Q: What does r2SCAN+SOC give for a sheet of PbF4?
A: The calculated smallest valence-to-conduction band gap at the same k-point is 3.695 eV.

Task: estimate the PBEsol result for a freestanding sheet of MoSe2 (remark: without LO-TO splitting).
Answer: maximum zone-center phonon frequency (no LO-TO splitting) 356 cm^-1

Q: What does HSE03 give for a freestanding sheet of MnTe (on the lattice of CuTe)?
A: The max. atomic spin moment ms is 3.799 μ_B.

Q: What does LDA give for BInSb2 (#156)?
A: The density of states N(E) averaged over approximately EF ± 0.2 eV is 0.228 states/eV per atom and the mean Fermi velocity ⟨vF⟩ is 4.809 10⁵ m/s.